Relaxed structures from a DFT study of these cases:
- bis(ethylcyclopentadienyl)ruthenium adsorbed on a full inhibitor layer of 1-hexene (bound by BuCHCH2 → C6H11* + ½ H2; 2.7 per nm²) on bare Cu(111)
- the reaction Ru(EtCp)2 → C14H17Ru* + H* (by C-H scission; Ru(EtCp)2 = bis(ethylcyclopentadienyl)ruthenium) at a full inhibitor layer of 1-hexene (bound by BuCHCH2 → C6H11* + ½ H2; 2.7 per nm²) on bare Cu(111)
- bis(ethylcyclopentadienyl)ruthenium adsorbed on a full inhibitor layer of 1-hexene (bound by BuCHCH2 → C6H11* + ½ H2; 2.7 per nm²), less one molecule per cell, on bare Cu(111)
- the reaction Ru(EtCp)2 → C14H17Ru* + H* (by C-H scission; Ru(EtCp)2 = bis(ethylcyclopentadienyl)ruthenium) at a full inhibitor layer of 1-hexene (bound by BuCHCH2 → C6H11* + ½ H2; 2.7 per nm²), less one molecule per cell, on bare Cu(111)
- the reaction Ru(EtCp)2 → Ru(EtCp)* + EtCp* (Ru(EtCp)2 = bis(ethylcyclopentadienyl)ruthenium) at a full inhibitor layer of 1-hexene (bound by BuCHCH2 → C6H11* + ½ H2; 2.7 per nm²), less one molecule per cell, on bare Cu(111)

They can include metastable forms and reference structures, such as a clean host or a free molecule. Learned potentials proposed many of the starting structures, and made any amorphous part.

A slab (C38Cu108H62Ru), relaxed in r2SCAN+rVV10 with the first 54 atoms held:
209
Lattice="13.0813 0 0 -6.5407 11.3288 0 0 0 30" pbc="T T F"
Cu 2.907 0 6
Cu 7.267 0 6
Cu 11.628 0 6
Cu 0.727 1.259 6
Cu 5.087 1.259 6
Cu 9.448 1.259 6
Cu -1.454 2.518 6
Cu 2.907 2.518 6
Cu 7.267 2.518 6
Cu 0.727 3.776 6
Cu 5.087 3.776 6
Cu 9.448 3.776 6
Cu -1.454 5.035 6
Cu 2.907 5.035 6
Cu 7.267 5.035 6
Cu -3.634 6.294 6
Cu 0.727 6.294 6
Cu 5.087 6.294 6
Cu -1.454 7.553 6
Cu 2.907 7.553 6
Cu 7.267 7.553 6
Cu -3.634 8.811 6
Cu 0.727 8.811 6
Cu 5.087 8.811 6
Cu -5.814 10.07 6
Cu -1.453 10.07 6
Cu 2.907 10.07 6
Cu 1.454 0 8.056
Cu 5.814 0 8.056
Cu 10.174 0 8.056
Cu -0.727 1.259 8.056
Cu 3.634 1.259 8.056
Cu 7.994 1.259 8.056
Cu 1.454 2.518 8.056
Cu 5.814 2.518 8.056
Cu 10.174 2.518 8.056
Cu -0.727 3.776 8.056
Cu 3.634 3.776 8.056
Cu 7.994 3.776 8.056
Cu -2.907 5.035 8.056
Cu 1.454 5.035 8.056
Cu 5.814 5.035 8.056
Cu -0.727 6.294 8.056
Cu 3.634 6.294 8.056
Cu 7.994 6.294 8.056
Cu -2.907 7.553 8.056
Cu 1.454 7.553 8.056
Cu 5.814 7.553 8.056
Cu -5.087 8.811 8.056
Cu -0.727 8.811 8.056
Cu 3.634 8.811 8.056
Cu -2.907 10.07 8.056
Cu 1.454 10.07 8.056
Cu 5.814 10.07 8.056
Cu 6.539 1.235 10.093
Cu 10.899 1.241 10.08
Cu 2.172 1.263 10.107
Cu -0.013 2.509 10.075
Cu 4.326 2.505 10.099
Cu 8.725 2.517 10.112
Cu 6.541 3.773 10.091
Cu 10.866 3.761 10.116
Cu -0.004 5.025 10.074
Cu 4.333 5.033 10.099
Cu -2.187 6.276 10.073
Cu 2.179 6.268 10.102
Cu 6.541 6.255 10.096
Cu 4.359 7.543 10.077
Cu 8.72 7.549 10.097
Cu 0 7.569 10.103
Cu -2.205 8.797 10.098
Cu 2.154 8.8 10.114
Cu 6.551 8.812 10.119
Cu 0.018 10.06 10.147
Cu 4.362 10.062 10.07
Cu -2.191 11.307 10.073
Cu 2.15 11.32 10.101
Cu 6.555 11.291 10.109
Cu 2.194 3.767 10.157
Cu 8.697 5.003 10.165
Cu -4.381 10.035 10.151
Cu 5.062 3.762 12.041
Cu 5.063 1.245 12.068
Cu 9.464 1.231 12.099
Cu 0.682 1.254 12.084
Cu 7.252 2.509 12.076
Cu 11.618 2.484 12.122
Cu 0.67 3.758 12.09
Cu -1.456 5.022 12.098
Cu -3.618 6.296 12.091
Cu 0.707 6.275 12.082
Cu 5.062 6.306 12.106
Cu -1.453 7.522 12.089
Cu 2.914 7.549 12.097
Cu 7.25 7.519 12.075
Cu 5.078 8.802 12.097
Cu -1.478 10.06 12.073
Cu 2.945 10.065 12.068
Cu -3.636 11.326 12.085
Cu 5.072 11.32 12.123
Cu 7.277 0.041 12.253
Cu 2.855 2.467 12.29
Cu 9.478 3.745 12.297
Cu 2.9 5.073 12.279
Cu 7.2 5.057 12.269
Cu -3.611 8.754 12.26
Cu 0.735 8.76 12.288
Cu 7.225 10.08 12.314
H 7.422 2.875 14.249
H -1.122 4.975 14.158
C 7.343 0.014 14.322
C 7.923 3.848 14.3
C 7.095 4.997 14.347
C -3.734 8.79 14.31
H -3.998 10.918 14.31
C 2.868 2.413 14.445
H 1.175 3.684 14.352
C 2.271 3.681 14.381
C 9.332 3.832 14.412
C 2.885 4.963 14.36
C 0.982 8.82 14.434
H 2.966 9.642 14.433
C -4.544 9.971 14.358
H -0.827 9.951 14.364
C 0.264 10.024 14.362
H 4.687 1.292 14.47
H 4.917 3.024 14.541
H -3.315 5.944 14.54
C 7.15 10.052 14.498
H 8.37 0.153 14.642
H 6.677 0.807 14.645
H 6.05 4.848 14.598
H 2.24 5.79 14.641
H 2.927 7.907 14.616
H 2.174 1.604 14.662
H 9.755 2.861 14.667
H 3.901 5.055 14.733
H 7.52 5.912 14.745
H -4.187 7.878 14.685
H 0.398 7.936 14.675
H 6.693 7.957 14.699
H -2.709 8.915 14.651
H 5.295 9 14.683
H -6.332 11.05 14.669
C 4.286 2.212 14.92
C 2.409 8.827 14.92
C 10.01 5.008 15.065
C 6.322 8.924 15.06
C -1.565 4.897 15.17
H -1.294 3.902 15.53
H -0.061 2.067 15.619
H -1.256 6.967 15.71
H 10.599 0.089 15.923
H 0.135 5.922 16.035
C -0.956 5.97 16.049
H 9.596 5.116 16.082
C 4.441 2.101 16.444
C 2.531 8.985 16.444
C 10.424 0.953 16.55
C 6.275 8.918 16.599
H -2.103 11.267 16.554
C -0.186 1.798 16.679
H 5.506 2.184 16.691
H 3.584 9.151 16.685
H 2.839 0.656 16.755
H 0.162 0.764 16.765
H 2.004 9.892 16.757
H 8.2 0.934 16.85
H 3.945 2.953 16.921
H 2.459 6.855 16.857
H 5.584 8.124 16.907
H 5.832 9.86 16.946
C 3.899 0.786 16.99
C 9.155 1.401 17.039
C 11.436 1.856 17.014
H 8.063 7.748 16.986
H -4.75 9.49 17.021
H -1.283 5.868 17.088
H 0.927 7.691 17.13
C 2.01 7.785 17.221
H 1.724 2.623 17.275
C 7.619 8.703 17.28
H 0.39 3.758 17.416
C 0.672 2.711 17.543
C 9.375 2.585 17.805
C 10.775 2.864 17.791
H 4.007 0.726 18.075
H 8.617 3.166 18.308
H -1.824 3.692 18.289
H 2.242 7.867 18.285
H 7.506 8.696 18.366
H 0.56 2.456 18.6
Ru 10.447 0.928 18.727
H 4.037 9.351 18.97
H 7.169 0.838 19.223
H 1.407 9.784 19.25
C 4.08 10.254 19.562
H 6.266 10.753 19.564
C 5.26 10.994 19.877
C 7.034 0.207 20.103
C 1.536 10.425 20.126
H -0.515 11.12 20.083
C 2.953 10.907 20.16
C 11.413 0.785 20.674
C 9.996 0.73 20.849
H 7.109 0.846 20.985
H 1.363 9.785 21.001
H 12.071 1.541 21.073
H 9.404 1.445 21.4

A slab (C38Cu108H62Ru), relaxed in r2SCAN+rVV10 with the first 54 atoms held:
209
Lattice="13.0813 0 0 -6.5407 11.3288 0 0 0 30" pbc="T T F"
Cu 2.907 0 6
Cu 7.267 0 6
Cu 11.628 0 6
Cu 0.727 1.259 6
Cu 5.087 1.259 6
Cu 9.448 1.259 6
Cu -1.454 2.518 6
Cu 2.907 2.518 6
Cu 7.267 2.518 6
Cu 0.727 3.776 6
Cu 5.087 3.776 6
Cu 9.448 3.776 6
Cu -1.454 5.035 6
Cu 2.907 5.035 6
Cu 7.267 5.035 6
Cu -3.634 6.294 6
Cu 0.727 6.294 6
Cu 5.087 6.294 6
Cu -1.454 7.553 6
Cu 2.907 7.553 6
Cu 7.267 7.553 6
Cu -3.634 8.811 6
Cu 0.727 8.811 6
Cu 5.087 8.811 6
Cu -5.814 10.07 6
Cu -1.453 10.07 6
Cu 2.907 10.07 6
Cu 1.454 0 8.056
Cu 5.814 0 8.056
Cu 10.174 0 8.056
Cu -0.727 1.259 8.056
Cu 3.634 1.259 8.056
Cu 7.994 1.259 8.056
Cu 1.454 2.518 8.056
Cu 5.814 2.518 8.056
Cu 10.174 2.518 8.056
Cu -0.727 3.776 8.056
Cu 3.634 3.776 8.056
Cu 7.994 3.776 8.056
Cu -2.907 5.035 8.056
Cu 1.454 5.035 8.056
Cu 5.814 5.035 8.056
Cu -0.727 6.294 8.056
Cu 3.634 6.294 8.056
Cu 7.994 6.294 8.056
Cu -2.907 7.553 8.056
Cu 1.454 7.553 8.056
Cu 5.814 7.553 8.056
Cu -5.087 8.811 8.056
Cu -0.727 8.811 8.056
Cu 3.634 8.811 8.056
Cu -2.907 10.07 8.056
Cu 1.454 10.07 8.056
Cu 5.814 10.07 8.056
Cu 6.539 1.235 10.094
Cu 10.899 1.24 10.08
Cu 2.173 1.263 10.108
Cu -0.012 2.508 10.075
Cu 4.326 2.505 10.101
Cu 8.723 2.516 10.11
Cu 6.54 3.775 10.093
Cu 10.866 3.761 10.114
Cu -0.004 5.025 10.075
Cu 4.332 5.033 10.1
Cu -2.187 6.276 10.073
Cu 2.178 6.268 10.103
Cu 6.541 6.255 10.097
Cu 4.359 7.544 10.077
Cu 8.72 7.547 10.097
Cu -0.001 7.568 10.104
Cu -2.204 8.796 10.099
Cu 2.153 8.8 10.116
Cu 6.552 8.812 10.121
Cu 0.016 10.059 10.146
Cu 4.361 10.061 10.07
Cu -2.191 11.307 10.074
Cu 2.15 11.319 10.1
Cu 6.556 11.29 10.11
Cu 2.194 3.766 10.156
Cu 8.697 5.003 10.163
Cu -4.381 10.035 10.154
Cu 5.059 3.763 12.045
Cu 5.062 1.246 12.073
Cu 9.464 1.229 12.096
Cu 0.684 1.251 12.082
Cu 7.248 2.51 12.077
Cu 11.618 2.481 12.118
Cu 0.67 3.757 12.087
Cu -1.457 5.02 12.101
Cu -3.615 6.292 12.093
Cu 0.704 6.274 12.086
Cu 5.061 6.305 12.105
Cu -1.454 7.516 12.092
Cu 2.914 7.549 12.098
Cu 7.251 7.519 12.076
Cu 5.078 8.802 12.097
Cu -1.48 10.06 12.074
Cu 2.944 10.066 12.069
Cu -3.635 11.326 12.088
Cu 5.073 11.318 12.124
Cu 7.276 0.04 12.251
Cu 2.858 2.467 12.295
Cu 9.476 3.738 12.287
Cu 2.897 5.074 12.278
Cu 7.205 5.061 12.272
Cu -3.613 8.75 12.257
Cu 0.73 8.757 12.286
Cu 7.227 10.082 12.325
H 7.352 2.906 14.233
H -1.068 4.656 14.214
H 1.143 3.639 14.331
C 7.902 3.853 14.292
C -3.747 8.748 14.306
H -3.98 10.878 14.334
C 0.801 11.305 14.316
C 2.238 3.656 14.373
C 9.31 3.762 14.393
C 2.832 4.95 14.353
C 7.129 5.036 14.357
C 0.968 8.782 14.431
H 2.952 9.603 14.427
C -4.54 9.94 14.373
H -0.838 9.922 14.359
C 0.254 9.988 14.356
H 4.715 1.34 14.494
C 2.858 2.401 14.453
C 7.155 10.042 14.517
H 8.372 0.1 14.635
H 6.683 0.772 14.65
H 9.677 2.761 14.617
H 4.881 3.078 14.616
H 6.079 4.941 14.61
H -3.169 5.834 14.594
H 2.17 5.765 14.631
H 2.913 7.87 14.627
H -2.721 8.853 14.649
H 2.178 1.576 14.657
H 3.841 5.058 14.743
H 7.605 5.931 14.744
H -4.21 7.836 14.668
H 0.382 7.898 14.668
H 6.667 7.951 14.674
H 5.284 9.015 14.678
H -6.31 11.045 14.706
C 2.394 8.793 14.92
C 4.269 2.234 14.955
C 10.065 4.866 15.093
C 6.31 8.916 15.055
C -1.526 4.609 15.22
H -1.364 3.585 15.57
H -1.005 6.628 15.781
H 10.863 0.172 15.998
H 9.642 4.975 16.106
C -0.831 5.604 16.128
H 0.248 5.438 16.16
H 0.36 2.094 16.34
C 2.5 8.97 16.441
C 4.378 2.086 16.481
H -2.068 11.252 16.51
H 8.404 1.142 16.575
C 6.257 8.877 16.593
H 2.839 0.561 16.711
C 10.644 1 16.661
H 3.545 9.166 16.695
H 1.947 9.868 16.735
H 5.427 2.218 16.771
H 2.512 6.849 16.896
H 5.559 8.081 16.88
C 3.888 0.728 16.968
C 9.342 1.517 16.958
H 3.815 2.894 16.961
H 8.03 7.683 16.981
H -4.763 9.422 17.024
H 5.819 9.814 16.958
H 0.93 7.608 17.081
H 0.282 0.575 17.206
H -1.211 5.538 17.152
C 2.001 7.761 17.222
C 0.024 1.636 17.282
C 7.596 8.642 17.277
C 11.617 1.774 17.377
C 9.5 2.618 17.854
H 3.984 0.63 18.051
C 10.897 2.772 18.115
H 8.706 3.224 18.264
H 2.182 7.875 18.293
H 1.845 2.094 18.364
C 0.774 2.279 18.442
H 7.48 8.634 18.363
H 0.626 3.361 18.457
Ru 10.253 0.815 18.795
H -1.745 3.512 18.767
H 7.007 1.415 18.994
H 4.365 9.303 18.974
H 1.772 10.01 19.181
H 0.422 1.877 19.395
C 3.975 10.123 19.559
C 2.599 10.496 19.674
H -0.184 11.274 19.716
C 6.672 0.968 19.932
H 5.797 1.516 20.285
C 4.744 11.03 20.353
C 9.046 0.308 20.534
H 5.816 11.013 20.475
C 10.379 0.633 20.951
C 7.79 0.999 20.969
H 8.033 2.035 21.223
H 10.647 1.452 21.602
H 7.434 0.533 21.896

A slab (C38Cu108H62Ru), relaxed in r2SCAN+rVV10 with the first 54 atoms held:
209
Lattice="13.0813 0 0 -6.5407 11.3288 0 0 0 30" pbc="T T F"
Cu 2.907 0 6
Cu 7.267 0 6
Cu 11.628 0 6
Cu 0.727 1.259 6
Cu 5.087 1.259 6
Cu 9.448 1.259 6
Cu -1.454 2.518 6
Cu 2.907 2.518 6
Cu 7.267 2.518 6
Cu 0.727 3.776 6
Cu 5.087 3.776 6
Cu 9.448 3.776 6
Cu -1.454 5.035 6
Cu 2.907 5.035 6
Cu 7.267 5.035 6
Cu -3.634 6.294 6
Cu 0.727 6.294 6
Cu 5.087 6.294 6
Cu -1.454 7.553 6
Cu 2.907 7.553 6
Cu 7.267 7.553 6
Cu -3.634 8.811 6
Cu 0.727 8.811 6
Cu 5.087 8.811 6
Cu -5.814 10.07 6
Cu -1.453 10.07 6
Cu 2.907 10.07 6
Cu 1.454 0 8.056
Cu 5.814 0 8.056
Cu 10.174 0 8.056
Cu -0.727 1.259 8.056
Cu 3.634 1.259 8.056
Cu 7.994 1.259 8.056
Cu 1.454 2.518 8.056
Cu 5.814 2.518 8.056
Cu 10.174 2.518 8.056
Cu -0.727 3.776 8.056
Cu 3.634 3.776 8.056
Cu 7.994 3.776 8.056
Cu -2.907 5.035 8.056
Cu 1.454 5.035 8.056
Cu 5.814 5.035 8.056
Cu -0.727 6.294 8.056
Cu 3.634 6.294 8.056
Cu 7.994 6.294 8.056
Cu -2.907 7.553 8.056
Cu 1.454 7.553 8.056
Cu 5.814 7.553 8.056
Cu -5.087 8.811 8.056
Cu -0.727 8.811 8.056
Cu 3.634 8.811 8.056
Cu -2.907 10.07 8.056
Cu 1.454 10.07 8.056
Cu 5.814 10.07 8.056
Cu 6.531 1.244 10.082
Cu 10.905 1.245 10.082
Cu 2.17 1.26 10.102
Cu -0.005 2.535 10.097
Cu 4.324 2.504 10.104
Cu 8.727 2.521 10.112
Cu 6.54 3.772 10.098
Cu 10.875 3.765 10.104
Cu 0.028 5.03 10.149
Cu 4.346 5.027 10.073
Cu 8.703 5.003 10.144
Cu -2.173 6.278 10.068
Cu 2.156 6.285 10.113
Cu 6.54 6.262 10.081
Cu 0.015 7.544 10.133
Cu 4.357 7.543 10.077
Cu 8.719 7.553 10.093
Cu -2.201 8.798 10.1
Cu 2.148 8.799 10.13
Cu 6.537 8.814 10.122
Cu -4.391 10.033 10.141
Cu 0.005 10.04 10.087
Cu 4.35 10.057 10.081
Cu -2.187 11.316 10.064
Cu 2.172 11.321 10.081
Cu 6.546 11.299 10.112
Cu 2.167 3.736 10.169
Cu 7.28 0.013 12.121
Cu 0.697 1.237 12.068
Cu 5.099 1.248 12.11
Cu 9.45 1.221 12.11
Cu 7.251 2.482 12.089
Cu 11.608 2.486 12.098
Cu 5.052 3.766 12.068
Cu -1.469 5.011 12.083
Cu 2.918 5.05 12.106
Cu -3.62 6.302 12.069
Cu 5.056 6.296 12.099
Cu -1.469 7.518 12.071
Cu 7.245 7.517 12.061
Cu 2.924 7.556 12.121
Cu 5.052 8.805 12.113
Cu -1.457 10.102 12.057
Cu 2.905 10.065 12.121
Cu -3.616 11.306 12.052
Cu 5.056 11.316 12.122
Cu 7.21 5.058 12.209
Cu 2.946 2.453 12.309
Cu 9.475 3.742 12.286
Cu 0.708 3.768 12.269
Cu 0.761 6.302 12.301
Cu -3.611 8.775 12.252
Cu 0.705 8.874 12.269
Cu 7.208 10.063 12.311
H -1.257 7.73 14.081
H 1.195 1.314 14.223
H 7.382 2.981 14.204
C 7.925 3.932 14.244
C -0.181 7.915 14.221
C 1.749 2.257 14.301
C 0.95 3.44 14.299
C 7.145 5.113 14.265
C -3.712 8.875 14.304
C 0.214 9.265 14.292
C 3.14 2.168 14.445
C 9.329 3.846 14.387
C 0.611 6.748 14.385
H 6.762 7.764 14.418
C -4.638 9.966 14.358
H -0.571 10.008 14.407
H -4.19 10.959 14.355
H 6.097 5.024 14.531
H -3.147 5.922 14.504
H -0.007 5.861 14.533
C 7.055 9.892 14.482
H 3.54 1.164 14.568
H -0.082 3.301 14.62
H 3.805 4.214 14.629
H 7.625 6.013 14.629
H -2.71 9.125 14.644
H 9.666 2.851 14.667
H 1.421 4.329 14.704
H -4.062 7.921 14.691
H 1.159 9.543 14.747
H 6.536 10.816 14.728
H 5.322 8.667 14.792
H 3.436 10.113 14.81
H 10.92 1.284 14.861
H 5.023 2.999 14.975
H -1.921 4.778 14.984
C 10.083 4.977 15.047
C 6.401 8.634 14.981
H 6.833 0.973 15.082
C 3.963 3.241 15.112
H 2.551 6.041 15.077
C 1.795 6.793 15.329
H 2.308 7.76 15.268
C 10.8 0.647 15.729
C 3.764 10.638 15.699
C 7.047 0.981 16.144
H 7.711 3.088 16.539
C 9.689 5.179 16.518
C 6.644 8.416 16.48
C 3.66 3.374 16.614
H 8.631 5.456 16.572
H 6.313 6.27 16.593
H 2.644 3.764 16.732
H 0.766 5.562 16.742
C 1.261 6.541 16.75
H -2.597 7.193 16.672
H 4.849 7.235 16.73
H 7.72 8.322 16.663
H 0.698 1.712 16.778
H -1.444 3.029 16.805
H 0.04 10.206 16.77
C 7.514 2.095 16.911
Ru 8.998 0.482 16.984
H 3.116 1.312 17.036
H 4.339 4.129 17.027
H 9.781 4.224 17.046
C 5.905 7.194 17.008
H 0.472 7.273 16.952
H 6.315 9.313 17.014
C 3.811 10.128 17.032
C 0.373 11.199 17.034
C 11.142 0.982 17.078
H -1.493 5.937 17.225
C -2.542 6.238 17.203
H 4.817 1.683 17.335
H 3.517 9.139 17.341
C 3.803 2.078 17.403
C -1.267 2.236 17.538
C 0.238 2.029 17.716
H 3.131 5.914 17.666
C 2.286 6.57 17.873
C 4.324 11.157 17.881
H 0.729 2.951 18.035
H 2.674 7.575 18.038
H 5.962 7.125 18.097
H -2.864 6.409 18.232
C 7.31 0.284 18.346
C 7.674 1.666 18.261
H 0.441 1.259 18.464
H 3.575 2.242 18.458
H 11.371 2.573 18.48
H 1.833 6.242 18.812
H 4.481 11.081 18.948
H 8.021 2.276 19.084
H 0.926 9.741 19.337
H -1.469 10.51 19.49
C 0.682 10.779 19.583
C -0.715 10.848 20.204
H 1.431 11.116 20.305
H 5.577 0.545 20.484
H -0.784 10.223 21.096

A slab (C24Cu108H44), relaxed in r2SCAN+rVV10 with the first 54 atoms held:
176
Lattice="13.0813 0 0 -6.5407 11.3288 0 0 0 25" pbc="T T F"
Cu 2.907 0 6
Cu 7.267 0 6
Cu 11.628 0 6
Cu 0.727 1.259 6
Cu 5.087 1.259 6
Cu 9.448 1.259 6
Cu -1.454 2.518 6
Cu 2.907 2.518 6
Cu 7.267 2.518 6
Cu 0.727 3.776 6
Cu 5.087 3.776 6
Cu 9.448 3.776 6
Cu -1.454 5.035 6
Cu 2.907 5.035 6
Cu 7.267 5.035 6
Cu -3.634 6.294 6
Cu 0.727 6.294 6
Cu 5.087 6.294 6
Cu -1.454 7.553 6
Cu 2.907 7.553 6
Cu 7.267 7.553 6
Cu -3.634 8.811 6
Cu 0.727 8.811 6
Cu 5.087 8.811 6
Cu -5.814 10.07 6
Cu -1.453 10.07 6
Cu 2.907 10.07 6
Cu 1.454 0 8.056
Cu 5.814 0 8.056
Cu 10.174 0 8.056
Cu -0.727 1.259 8.056
Cu 3.634 1.259 8.056
Cu 7.994 1.259 8.056
Cu 1.454 2.518 8.056
Cu 5.814 2.518 8.056
Cu 10.174 2.518 8.056
Cu -0.727 3.776 8.056
Cu 3.634 3.776 8.056
Cu 7.994 3.776 8.056
Cu -2.907 5.035 8.056
Cu 1.454 5.035 8.056
Cu 5.814 5.035 8.056
Cu -0.727 6.294 8.056
Cu 3.634 6.294 8.056
Cu 7.994 6.294 8.056
Cu -2.907 7.553 8.056
Cu 1.454 7.553 8.056
Cu 5.814 7.553 8.056
Cu -5.087 8.811 8.056
Cu -0.727 8.811 8.056
Cu 3.634 8.811 8.056
Cu -2.907 10.07 8.056
Cu 1.454 10.07 8.056
Cu 5.814 10.07 8.056
Cu 6.535 1.233 10.089
Cu 10.9 1.241 10.077
Cu 2.175 1.264 10.107
Cu -0.009 2.511 10.077
Cu 4.328 2.508 10.104
Cu 8.724 2.517 10.112
Cu 6.542 3.775 10.093
Cu 10.866 3.762 10.116
Cu -0.002 5.024 10.074
Cu 4.333 5.028 10.101
Cu -2.185 6.279 10.071
Cu 2.179 6.266 10.103
Cu 6.54 6.255 10.091
Cu 4.357 7.542 10.076
Cu -4.36 7.552 10.096
Cu 0 7.57 10.104
Cu -2.204 8.798 10.104
Cu 2.152 8.797 10.115
Cu 6.55 8.812 10.116
Cu 4.36 10.061 10.068
Cu -2.19 11.308 10.076
Cu 2.148 11.317 10.101
Cu 6.557 11.293 10.106
Cu 2.193 3.766 10.16
Cu 8.703 5 10.156
Cu -4.38 10.038 10.155
Cu 0.017 10.06 10.15
Cu 2.907 0.002 12.094
Cu 9.465 1.221 12.09
Cu 0.689 1.253 12.083
Cu 5.058 1.252 12.076
Cu 7.249 2.504 12.073
Cu 11.624 2.48 12.119
Cu 0.669 3.762 12.1
Cu 5.08 3.763 12.058
Cu -1.455 5.02 12.095
Cu -3.616 6.298 12.078
Cu 0.7 6.277 12.085
Cu 5.065 6.3 12.098
Cu -1.451 7.521 12.094
Cu 2.91 7.548 12.101
Cu 7.25 7.515 12.064
Cu 5.072 8.799 12.091
Cu -1.48 10.062 12.078
Cu 2.941 10.06 12.07
Cu 5.073 11.318 12.118
Cu 7.272 0.044 12.254
Cu 2.864 2.468 12.299
Cu 9.484 3.723 12.293
Cu 2.906 5.077 12.27
Cu 7.229 5.055 12.26
Cu -3.611 8.759 12.273
Cu 0.732 8.763 12.297
Cu 7.222 10.079 12.305
C 7.285 0.13 14.329
C 2.22 3.802 14.346
H 1.126 3.851 14.295
C 7.408 4.971 14.309
C -3.738 8.775 14.334
H -0.884 10.075 14.332
C 2.775 2.508 14.433
H 7.714 2.845 14.351
C 8.235 3.805 14.36
C 2.894 5.048 14.355
H 6.7 7.813 14.445
C 0.919 8.932 14.438
H 2.915 9.732 14.44
C -4.591 9.922 14.377
C 0.208 10.144 14.351
H -4.089 10.893 14.369
C 9.63 3.754 14.454
H -2.97 5.858 14.47
C 7.093 9.932 14.468
H 6.602 0.928 14.597
H 4.882 2.948 14.564
H -1.593 4.8 14.65
H 6.383 4.83 14.643
H 2.29 5.911 14.618
H 8.302 0.278 14.678
H 2.043 1.733 14.659
H 10.053 2.772 14.659
H 3.915 5.088 14.724
H 7.848 5.895 14.675
H -4.153 7.839 14.697
H 2.846 8.009 14.711
H 0.32 8.064 14.707
H 5.279 8.801 14.656
H -2.716 8.937 14.667
H 6.64 10.896 14.695
H 4.471 1.27 14.835
C -2.643 4.923 14.949
C 6.335 8.722 14.945
C 4.138 2.294 15.044
C 2.336 8.95 14.956
C -2.708 5.1 16.47
H 6.202 6.366 16.506
H -2.088 7.179 16.471
C 6.42 8.522 16.464
C 2.421 9.189 16.472
C 4.158 2.536 16.558
H 4.671 7.24 16.551
H 6.268 3.018 16.69
H -0.764 6.029 16.668
H 3.475 9.307 16.745
H 1.928 10.137 16.711
H 3.804 3.552 16.76
H 9.335 5.29 16.765
H 7.473 8.487 16.763
C -1.804 6.231 16.938
C 5.705 7.252 16.908
H 5.904 1.317 16.984
H 3.441 1.858 17.035
H 10.667 4.161 16.951
H 2.251 7.099 17.036
H 5.987 9.396 16.961
H 0.728 7.988 17.108
C 5.546 2.337 17.151
C 1.801 8.064 17.29
H -1.848 6.364 18.02
H 5.683 7.159 17.996
H 5.553 2.522 18.226
H 1.945 8.226 18.359
